Computed values

one O₂ molecule on free-standing nanoporous graphene (one C6 ring removed, 6 pore-edge C atoms replaced by N), physically adsorbed
functional: r2SCAN+rVV10
max. atomic displacement (sheet): 0.02 angstrom
net spin moment: 2 μB